Simulation summary

SiO2(101) (α-cristobalite, 4.9 single silanols/nm²), band of the Zn-O stretch of OH bonded to Zn (mixed with the Zn-O stretch of O bonded to Si and Zn; motion of the slab's own bonds; one mode per cell) at the reacting site before the step Zn-O-H* + Hf(NMe2)4 → Zn-O-Hf(NMe2)3* + HNMe2 (earlier: ZnMe2 binds at O-H and loses Me as CH4, then H2O replaces the grafted group's Me with OH, releasing CH4), 1.6 nm² cell / r2SCAN+rVV10 (remark: less sure, as it couples to atoms that were held) / contribution of the assigned motion to the band: 52 %